| crystal | symmetry | system | method | remark | result |
|---|---|---|---|---|---|
| CoAl2Ga2 | C2/m | - | r²SCAN | - | mean density of states in a window of roughly ±0.2 eV centred on EF 0.329 states/eV per atom |
| Nb2Co2Al | Immm | - | GGA-PBEsol | - | volume 14.0 A^3/atom |
| ZrPdAuTl | F-43m | - | LAK | - | mean density of states in a window of roughly ±0.2 eV centred on EF 0.388 states/eV per atom; mean carrier speed at the Fermi energy 6.606 10⁵ m/s |
| Ge6SnSe8 | R-3 | shear strain of +1.2% between the [1-100] and [0001] directions | r²SCAN+rVV10 | - | energy relative to the unstrained structure 0.070 meV per atom; stress in shear 0.074 GPa |
| AgInTeSe | Cc | P1 atomic arrangement with 67% mixed pairs | MACE-MPA-0 (machine-learned potential) | - | total energy with respect to the I212121-ordered phase -6.228 meV per atom |
| PtPdSi2 | R3m | - | LDA (VWN) | doubtful: it includes the strain energy of another functional's geometry | ΔE relative to Fm-3m -24.20 meV per atom |
| neptunium monoantimonide | P4/mmm | - | WC | - | theoretical energy gap 0.00 eV |
| Zr2MnCu | P4/mmm | P4/mmm atomic arrangement with 33% mixed pairs | DFT-LDA | - | mean density of states in a window of roughly ±0.4 eV centred on EF 0.940 states/eV per atom |
| InGa3SbAs3 | P1 | - | GGA-PBEsol | - | isotropic shear modulus μ (Hill approximation) 33.61 GPa; E_Hill 84.88 GPa; Poisson's ratio (Voigt–Reuss–Hill average) 0.263; Vickers hardness HV from an empirical formula 5.074 GPa; longitudinal sound velocity vl (polycrystalline) 4.370 km s⁻¹; polycrystalline transverse sound velocity 2.478 km s⁻¹ |
| Nb2Mo5W5 | P2/c | -0.5% biaxial strain in the (001) plane | r²SCAN+SOC | - | mean density of states in a window of roughly ±0.4 eV centred on EF 0.448 states/eV per atom |
| BaPtSi3 | I4mm | (001)-plane biaxial strain: -1.5% | rMS-RPBEl | - | mean density of states in a window of roughly ±0.2 eV centred on EF 0.312 states/eV per atom; energy relative to the unstrained structure 5.468 meV per atom; avg. in-plane stress (+ = tension) -3.042 GPa |
| Mn6NiBi2 | P-62m | (10-10)-plane biaxial strain: -3% | rev-vdW-DF2 | doubtful | spin polarization P close to the Fermi level 23.70 % |
| TiNbCo5Ni | Pmm2 | - | GGA-PBEsol | - | mean density of states in a window of roughly ±0.2 eV centred on EF 1.040 states/eV per atom; spin polarization P close to the Fermi level -29.18 %; maximum local spin moment 0.847 μB |
| Cr3Se4 | P-1 | - | PET-OMat-S (machine-learned potential) | doubtful | volume 20.1 A^3/atom |
| In2Ga3Al2Sb7 | R3m | - | PET-OMat-S (machine-learned potential) | - | bulk elastic modulus 41 GPa |
| Mg3HgS4 | P-43m | - | r²SCAN-L | - | E_form -1.24 eV/atom |
| C6H2Br4 | P21/c | - | HSE06+BSE | - | binding energy of the lowest Q = 0 exciton 1.393 eV; lowest bright exciton energy 3.660 eV; index of refraction at 589 nm (excitons included) 2.091 |
| NiAgGe2 | P21/m | - | GGA-PBEsol | - | mean density of states in a window of roughly ±0.2 eV centred on EF 0.367 states/eV per atom |
| PdCu4Mg3Zn | Fmm2 | - | r²SCAN | - | volume 14.3 A^3/atom |
| CaAg2CuF8 | I-4 | - | GGA-PBEsol | - | volume 12.6 A^3/atom |
| Ca4Pt4AlCd | Pmmm | - | GGA-PBEsol | - | volume 21.4 A^3/atom |
| Ti3Ru3IrPt2Sn3 | Imm2 | +1.5% [100] uniaxial strain | GGA-PBEsol | - | energy relative to the unstrained structure 1.604 meV per atom; uniaxial tensile stress (negative in compression) 2.265 GPa |
| manganese(II) carbodiimide | P63/mmc | - | DFT-LDA | not the ground state; doubtful: it includes the strain energy of another functional's geometry | E_form 0.02 eV/atom |
| Ti5Mo | P6/mmm | - | MS0 | - | volume 16.6 A^3/atom |
| TiOsFeAl | F-43m | (001)-plane biaxial strain: +3.6% | DFT-LDA | - | volume 13.2 A^3/atom |
| Fe2NiAl3 | P4/mmm | keeping the Fe2IrAl3 lattice | r²SCAN | - | mean density of states in a window of roughly ±0.2 eV centred on EF 0.766 states/eV per atom; spin polarization P close to the Fermi level -51.08 %; maximum local spin moment 2.093 μB |
| Gd6As2P3Te | C2/m | - | GGA-PBEsol | - | E_form -1.61 eV/atom |
| TaMnCoAl | F-43m | +2.4% biaxial strain in the (110) plane, other dimensions held | PET-OMat-S+D3(BJ) (machine-learned potential) | - | energy relative to the unstrained structure 22.81 meV per atom; avg. in-plane stress (+ = tension) 11.23 GPa |
| chromium monoselenide | Cmcm | - | GGA-PBEsol | - | magnetic moment 1.70 Bohr magnetons per atom |
| LuOH | R-3m | - | GGA-PBEsol | - | bulk elastic modulus 126 GPa |
| Ba2TiSnO6 | P4/mmm | +1.5% uniaxial strain along [001] | PET-OMat-S (machine-learned potential) | - | energy relative to the unstrained structure 1.927 meV per atom; uniaxial tensile stress (negative in compression) 2.944 GPa |
| CrMnPt6 | P4/mmm | - | DFT-LDA | - | magnetic moment 0.82 Bohr magnetons per atom |